DFT results

We ran PET-OMAD-S (machine-learned potential) on LiPt6Mg (P4/mmm) and found that its E_f is -0.48 eV per atom.
We ran MACE-MPA-0 (machine-learned potential) on Re3Pd5 (Pmm2) and found that its E_f is 0.02 eV per atom.
We ran LAK on HfWO5 (I4mm) (remark: doubtful: it includes the strain energy of another functional's geometry) and found that its E_f is -2.87 eV per atom.
We ran PET-MAD-S 1.6 (machine-learned potential) on TiS2 (P-3m1) (remark: doubtful: it includes the strain energy of another functional's geometry) and found that its E_f is -1.51 eV per atom. When it is measured, the formation enthalpy is -1.406 eV/atom (hexagonal, 298 K).
When Ni4Cu5Sn3 (P3m1) is calculated with SevenNet-0 (machine-learned potential), the E_f is -0.06 eV per atom.
We ran MACE-MPA-0 (machine-learned potential) on Lu2TaNbO8 (P2) and found that its E_f is -3.38 eV per atom.
When a two-dimensional structure of SnPtSe4 is calculated with r2SCAN (remark: doubtful: it includes the strain energy of another functional's geometry), the E_f is -0.43 eV per atom.
When pyrite-type magnesium peroxide is calculated with RPBE, the E_f is -1.55 eV per atom. As measured, MgO2 (Pa-3) has a formation enthalpy of -148.9 kcal/mol (298 K).
We ran PBE+U on Ni3Zn5O8 (P3m1) and found that its E_f is -1.49 eV per atom.
When Ca2OsGaO6 (Fm-3m) is calculated with MACE-MPA-0 (machine-learned potential) (remark: not the ground state), the E_f is -2.09 eV per atom.
We ran PBEsol on KPt2S3 (R-3m) and found that its E_f is -0.71 eV per atom.
We ran r2SCAN on AgNbS3 (R3c) and found that its E_f is -0.68 eV per atom.
When Ti3TaO8 (Immm) is calculated with PBEsol, the E_f is -3.02 eV per atom.
We ran PBEsol on copper indium telluride (R3m) and found that its E_f is -0.19 eV per atom. Experimentally, CuInTe2 (I-42d) has a formation enthalpy of -107.1 kJ/mol.
When Ni3Ru2Al3 (Pmm2) is calculated with PBEsol (remark: doubtful: it includes the strain energy of another functional's geometry), the E_f is -0.37 eV per atom.
When CuAu-ordered GaAlN2 (P-4m2) is calculated with LDA, the E_f is -1.19 eV per atom.
We ran PBE+D3(BJ) on AsSb3Se3Te3 (R3m) and found that its E_f is -0.17 eV per atom.
When SnGe3Si12 (R3m) is calculated with PBEsol, the E_f is 0.05 eV per atom.
When PbZnS2 (R-3m) is calculated with r2SCAN (remark: doubtful: it includes the strain energy of another functional's geometry), the E_f is -0.62 eV per atom.
We ran r2SCAN on NiCu2 (Fm-3m) and found that its E_f is 0.49 eV per atom.
We ran revPBE+D3(BJ) on AgBiPCl (Pmn21) (remark: doubtful: it includes the strain energy of another functional's geometry) and found that its E_f is -0.23 eV per atom.
When Hf2ZrGeO8 (P2) is calculated with r2SCAN, the E_f is -3.29 eV per atom.
When EuZn3Sn8 (I41/amd) is calculated with PBE+U, the E_f is 0.01 eV per atom.
We ran MACE-MPA-0 (machine-learned potential) on Pd2Pt3 (R-3m) and found that its E_f is -0.03 eV per atom.